DFT results

Q: What does DFT (PBEsol) give for a neutral F vacancy in CsAgPbF6 [P312] (27-atom cell)?
A: The total spin moment per cell is 1 μB and the maximum atom-resolved spin moment is 0.439 μB.

Task: estimate the DFT (r2SCAN) result for a neutral vanadium vacancy defect (site 1 of 2) in TiV5Sb2 [P-4m2] (32-atom supercell, elemental reference states).
Answer: formation energy 1.6 eV